Calculated properties

Within r2SCAN+rVV10, one adsorbed Ir atom at a B-type step (triangular microfacet) of Ir(111) with an alternating Ir–Al step edge (remark: this method missed its lab check on barriers; the adatom is metastable, as it's lower once it enters or rearranges the surface; the added element's arrangement is assumed) is found to have a saddle-point energy for step descent by exchange relative to the terrace-diffusion saddle point of -0.537 eV.